Computed values

Cu_3 cluster adsorbed on Pt(111) (not reacted with the substrate) was studied in r²SCAN+rVV10 (remark: this method missed its lab check; the program warned about an electronic state), where its energy of the heaped or upright form less the flat-lying form equals 1.54 eV.
Within PBEsol, a 5-atom W cluster on bare α-Al2O3(0001) (unreacted with the surface) (remark: the same calculation in r2SCAN+rVV10 missed its lab check; the flat form isn't level) is found to have an energy of the heaped or upright form less the flat-lying form of -0.81 eV.
Within rev-vdW-DF2, a 4-atom W cluster on α-cristobalite SiO2(101) with 4.9 Si-CH3 per nm² (unreacted with the surface) (remark: the same calculation in r2SCAN+rVV10 missed its lab check; a lower flat form between the capping groups may have been missed; the flat form isn't level) is found to have an energy of the heaped or upright form less the flat-lying form of -0.61 eV.
Within RPBE, a 5-atom Au cluster on bare tetragonal W2N(001), of the β-Mo2N type (unreacted with the surface) (remark: the same calculation in r2SCAN+rVV10 missed its lab check; the surface is metastable, as it has a lower form) is found to have an energy of the heaped or upright form less the flat-lying form of 1.29 eV.
Within PBEsol, an adsorbed tin cluster of 4 atoms on clean AlN(10-10) (not reacted with the substrate) (remark: the same calculation in r2SCAN+rVV10 missed its lab check) is found to have an energy of the heaped or upright form less the flat-lying form of 0.90 eV.
Within r²SCAN+rVV10, a 6-atom Cu cluster on Ir(111) (unreacted with the surface) (remark: this method missed its lab check) is found to have an energy of the heaped or upright form less the flat-lying form of 0.86 eV.
Ir cluster with 5 atoms on a free-standing MoS<sub>2</sub> single layer containing V_S at one in 16 top S sites (not reacted with the substrate) was studied in r²SCAN+rVV10 (remark: this method missed its lab check; rests on an intact structure that is metastable against reacting with the surface), where its energy of the heaped or upright form less the flat-lying form equals -1.87 eV.
Ti4 cluster adsorbed on the bare theta-TaN(0001) surface with Ta termination (not reacted with the substrate) was studied in PBEsol (remark: the same calculation in r2SCAN+rVV10 missed its lab check), where its energy of the heaped or upright form less the flat-lying form equals 2.25 eV.
Within PBEsol, Ag_5/WC(0001)-W (clean surface, W-terminated) (not reacted with the substrate) (remark: the same calculation in r2SCAN+rVV10 missed its lab check) is found to have an energy of the heaped or upright form less the flat-lying form of 0.71 eV.
a 5-atom Ni cluster on bare TiN(111), ending in Ti (unreacted with the surface) was studied in RPBE (remark: the same calculation in r2SCAN+rVV10 missed its lab check; the slab's magnetism may be an artefact), where its energy of the heaped or upright form less the flat-lying form equals 1.74 eV.
Within PBEsol, Rh3 cluster adsorbed on graphene (not reacted with the substrate) (remark: the same calculation in r2SCAN+rVV10 missed its lab check) is found to have an energy of the heaped or upright form less the flat-lying form of 0.43 eV.
Within RPBE, Bi_6/(2×2)-O/Ru(0001) (θ_O = 0.25 ML, O at hcp sites) (not reacted with the substrate) (remark: the same calculation in r2SCAN+rVV10 missed its lab check; a larger cell may hold a lower, longer shape; the flat form isn't level) is found to have an energy of the heaped or upright form less the flat-lying form of -0.11 eV.
Within RPBE, a 3-atom Cu cluster on bare NiAl(110) (unreacted with the surface) (remark: the same calculation in r2SCAN+rVV10 missed its lab check) is found to have an energy of the heaped or upright form less the flat-lying form of 0.70 eV.
Rh4 cluster adsorbed on monolayer WS<sub>2</sub> (not reacted with the substrate) was studied in PBEsol (remark: the same calculation in r2SCAN+rVV10 missed its lab check), where its energy of the heaped or upright form less the flat-lying form equals -0.21 eV.
Pt_4 cluster adsorbed on Mo(110) (not reacted with the substrate) was studied in PBEsol (remark: the same calculation in r2SCAN+rVV10 missed its lab check), where its energy of the heaped or upright form less the flat-lying form equals 2.19 eV.
Within r²SCAN+rVV10, a 2-atom Ag nanocluster on a single-layer 1T-HfS<sub>2</sub> nanosheet (not reacted with the substrate) (remark: this method missed its lab check) is found to have an energy of the heaped or upright form less the flat-lying form of 0.24 eV.
Within r²SCAN+rVV10, an adsorbed rhodium cluster of 3 atoms on clean GaN(10-10) (not reacted with the substrate) (remark: this method missed its lab check; the heaped form may be barely stable, or a saddle) is found to have an energy of the heaped or upright form less the flat-lying form of 1.28 eV.
Pt_3 cluster adsorbed on Cu(100) (not reacted with the substrate) was studied in PBEsol (remark: the same calculation in r2SCAN+rVV10 missed its lab check), where its energy of the heaped or upright form less the flat-lying form equals 2.15 eV.
Within rev-vdW-DF2, a 5-atom Al cluster on bare Si(100), with buckled dimers (p(2×2)) (unreacted with the surface) (remark: the same calculation in r2SCAN+rVV10 missed its lab check; the flat form isn't level) is found to have an energy of the heaped or upright form less the flat-lying form of 1.78 eV.
a 2-atom Ir cluster on β-Si3N4(10-10) with 4.5 NH2 and 4.5 NH per nm² (unreacted with the surface) was studied in r²SCAN+rVV10 (remark: this method missed its lab check; may include a change of the surface itself; an atom lies within the surface; a lower flat form between the capping groups may have been missed; rests on an intact structure that is metastable against reacting with the surface), where its energy of the heaped or upright form less the flat-lying form equals 0.14 eV.
Within r²SCAN+rVV10, a 4-atom In cluster on monolayer h-BN (unreacted with the surface) (remark: this method missed its lab check) is found to have an energy of the heaped or upright form less the flat-lying form of 0.48 eV.
Au_6 cluster adsorbed on Ta(110) (not reacted with the substrate) was studied in PBEsol (remark: the same calculation in r2SCAN+rVV10 missed its lab check), where its energy of the heaped or upright form less the flat-lying form equals 1.61 eV.
an adsorbed copper cluster of 5 atoms on clean RuAl(110) (not reacted with the substrate) was studied in RPBE (remark: the same calculation in r2SCAN+rVV10 missed its lab check), where its energy of the heaped or upright form less the flat-lying form equals 0.42 eV.
Within RPBE, Sn_5 cluster adsorbed on Ti(0001) (not reacted with the substrate) (remark: the same calculation in r2SCAN+rVV10 missed its lab check; the slab's magnetism may be an artefact) is found to have an energy of the heaped or upright form less the flat-lying form of 0.54 eV.
Ir2 cluster adsorbed on monolayer WSe<sub>2</sub> (not reacted with the substrate) was studied in r²SCAN+rVV10 (remark: this method missed its lab check; rests on an intact structure that is metastable against reacting with the surface; its magnetic state differs between methods; the flat form isn't level), where its energy of the heaped or upright form less the flat-lying form equals -0.26 eV.
Within RPBE, a 4-atom Mo cluster on bare β-Mo2N(001) (unreacted with the surface) (remark: the same calculation in r2SCAN+rVV10 missed its lab check) is found to have an energy of the heaped or upright form less the flat-lying form of 1.44 eV.
Co6 cluster adsorbed on monolayer MoSe<sub>2</sub> (not reacted with the substrate) was studied in r²SCAN+rVV10 (remark: this method missed its lab check; the flat form isn't level), where its energy of the heaped or upright form less the flat-lying form equals -0.75 eV.
an adsorbed tungsten cluster of 6 atoms on clean ZrN(100) (not reacted with the substrate) was studied in PBEsol (remark: the same calculation in r2SCAN+rVV10 missed its lab check), where its energy of the heaped or upright form less the flat-lying form equals -0.78 eV.
Within RPBE, a 5-atom Al cluster on W(110) (unreacted with the surface) (remark: the same calculation in r2SCAN+rVV10 missed its lab check) is found to have an energy of the heaped or upright form less the flat-lying form of 0.77 eV.
a supported Ir_3 cluster on bare m-HfO<sub>2</sub>(-111) (not reacted with the substrate) was studied in rev-vdW-DF2 (remark: the same calculation in r2SCAN+rVV10 missed its lab check; rests on an intact structure that is metastable against reacting with the surface), where its energy of the heaped or upright form less the flat-lying form equals -0.82 eV.